Computed values

- monoclinic SiAs [C2/m], O on As's site, site 4i at 0.33 0 0.33: DD-RSH-CAM (+1/−1) charge transition level above the VBM 0.40 eV, (+1/−1) charge transition level below the CBM 1.18 eV
- SnIn<sub>2</sub>MgAs<sub>4</sub> [#121], V<sub>As</sub>: HSE06 (remark: further charges may be stable) (+1/−1) charge transition level above the VBM 0.85 eV, (+1/−1) charge transition level below the CBM 0.06 eV
- ReBa<sub>2</sub>LiN<sub>4</sub> [#11], Mn<sub>Li</sub>: r²SCAN with HSE06 band edges (remark: further charges may be stable) (+3/+2) charge transition level above the VBM 0.42 eV, (+2/+1) charge transition level above the VBM 0.54 eV, (+1/0) charge transition level below the CBM 0.17 eV
- Bi<sub>2</sub>AsS<sub>2</sub> [#12], V<sub>As</sub>: HSE06 (+1/0) charge transition level above the VBM 0.49 eV, (+1/0) charge transition level below the CBM 0.19 eV, (0/−1) charge transition level above the VBM 0.49 eV, (0/−1) charge transition level below the CBM 0.19 eV
- 3C-SiC [#216], Mn<sub>Si</sub>: r²SCAN with HSE06 band edges (+1/0) charge transition level above the VBM 1.55 eV, (+1/0) charge transition level below the CBM 0.68 eV
- skutterudite IrAs<sub>3</sub>, Se<sub>As</sub>: HSE06 (remark: further charges may be stable) (+1/−1) charge transition level above the VBM 0.18 eV, (+1/−1) charge transition level below the CBM 0.57 eV
- Si, Mg<sub>Si</sub>: HSE06 (0/−1) charge transition level above the VBM 0.60 eV, (0/−1) charge transition level below the CBM 0.55 eV, (−1/−2) charge transition level above the VBM 0.99 eV, (−1/−2) charge transition level below the CBM 0.16 eV
- bixbyite In<sub>2</sub>O<sub>3</sub> [#206], Ba<sub>In</sub>, site at 0 0 0, multiplicity 8, Wyckoff letter a: r²SCAN with HSE06 band edges (0/−1) charge transition level above the VBM 1.02 eV, (0/−1) charge transition level below the CBM 1.58 eV
- wurtzite AlSb [#186], Ti<sub>Al</sub>: DD-RSH-CAM (0/−1) charge transition level above the VBM 0.73 eV, (0/−1) charge transition level below the CBM 0.97 eV
- Al<sub>2</sub>Ag<sub>2</sub>TeS<sub>3</sub> [#5], V<sub>Al</sub>: HSE06 (+1/−1) charge transition level above the VBM 0.94 eV, (+1/−1) charge transition level below the CBM 1.66 eV
- α-quartz SiO<sub>2</sub> [#154], Al<sub>Si</sub>–C<sub>O</sub>: PBE0 (remark: Al_Si–C_O(+3) may not be converged) (+3/+1) charge transition level above the VBM 2.45 eV
- Na<sub>2</sub>LuMoO<sub>8</sub>P [#73], Mo<sub>Lu</sub>: HSE06 (0/−1) charge transition level above the VBM 5.06 eV, (0/−1) charge transition level below the CBM 0.65 eV
- rhombohedral perovskite AlLaO<sub>3</sub>, N<sub>O</sub>–V<sub>O</sub>: r2SCAN (remark: N_O–v_O(+6) may not be converged; N_O–v_O(+5) may not be converged) (+6/+5) charge transition level above the VBM -0.34 eV
- MgB<sub>2</sub>C<sub>2</sub> [#64], H<sub>i</sub>: DD-RSH-CAM (+1/−1) charge transition level above the VBM 1.31 eV, (+1/−1) charge transition level below the CBM 0.67 eV
- zinc-blende GaAs [F-43m], Au on Ga's site: HSE06 (remark: further charges may be stable) (0/−1) charge transition level above the VBM 0.42 eV, (0/−1) charge transition level below the CBM 0.93 eV, (−1/−2) charge transition level above the VBM 0.87 eV, (−1/−2) charge transition level below the CBM 0.48 eV [experiment: GaAs (F-43m): defect level above the valence band = 0.397 eV (for Au, acceptor, substitutional, DLTS)]
- Ba2OTe [P4/nmm], Cl on O's site: r²SCAN+rVV10 with HSE06 band edges (remark: further charges may be stable) (+1/0) charge transition level above the VBM 2.58 eV, (+1/0) charge transition level below the CBM 0.02 eV
- CuCaAs [#194], O<sub>As</sub>: HSE06 (+1/0) charge transition level above the VBM 0.04 eV, (+1/0) charge transition level below the CBM 0.48 eV, (0/−1) charge transition level above the VBM 0.04 eV, (0/−1) charge transition level below the CBM 0.48 eV
- gamma-TeO<sub>2</sub> [#19], Fe<sub>Te</sub>: r²SCAN with HSE06 band edges (+2/+1) charge transition level above the VBM 0.25 eV, (+1/0) charge transition level above the VBM 1.01 eV
- TiBa<sub>4</sub>N<sub>4</sub> [#2], Ta<sub>Ti</sub>: r²SCAN with HSE06 band edges (remark: further charges may be stable) (+1/0) charge transition level above the VBM 1.66 eV
- SnAlSbO<sub>6</sub> [#163], Nb<sub>Sn</sub>: r²SCAN with HSE06 band edges (remark: further charges may be stable) (+1/0) charge transition level above the VBM 3.18 eV, (+1/0) charge transition level below the CBM 0.38 eV
- CuSbS3 [R-3], W on Sb's site: DD-RSH-CAM (+1/0) charge transition level above the VBM 0.63 eV, (+1/0) charge transition level below the CBM 0.48 eV
- AlInN<sub>2</sub> [#26], Mn<sub>In</sub>: r²SCAN with HSE06 band edges (+1/0) charge transition level above the VBM 1.24 eV, (+1/0) charge transition level below the CBM 1.26 eV, (0/−1) charge transition level above the VBM 2.05 eV, (0/−1) charge transition level below the CBM 0.46 eV
- half-Heusler SnAuSc, Au<sub>i</sub>: HSE06 (0/−1) charge transition level above the VBM 0.06 eV, (0/−1) charge transition level below the CBM 0.24 eV
- TlBiS2 [R-3m], interstitial Bi: HSE06 (+3/+1) charge transition level above the VBM 0.26 eV, (+3/+1) charge transition level below the CBM 0.57 eV